Task: estimate the ωB97M-V/SMD//B3LYP-D4 result for the second transition state in the aqueous cleavage of the Ge-H bond of GeH(GeH3)2-H (a cluster model of germanium) by OH⁻ (4 further explicit waters, etchant at 1 mol/L, direct path with no adduct; at this point: H transfer).
Answer: intrinsic atomic orbital charge on the central Ge 0.56 e and intrinsic atomic orbital charge on the leaving H -0.42 e

Task: estimate the r²SCAN+rVV10 result for a parallel bilayer of PtS2 on GaS in AbbA CaB stacking (sites lettered from the bottom, anions in capitals, strained to a common lattice) (remark: not checked against measurements).
Answer: energy relative to AbbA BcA stacking 1.83 meV per unit cell, interlayer spacing between the facing atomic planes 3.084 Å, electrostatic potential step (vacuum above minus below) -91.3 mV, interlayer shear mode of rigid layers 16.8 cm-1, interlayer breathing mode of rigid layers 29.6 cm-1 and electron transfer from the lower layer to the upper 2.33 ×10¹² cm⁻²